Within HSE, Y on Bi's site in rhombohedral Bi2Se3 (R-3m) is found to have a distance from the Y atom to its nearest neighbour, Se (charge 0) of 2.85 Å and a displacement of the Y atom from the lattice site (charge 0) of 0.14 Å.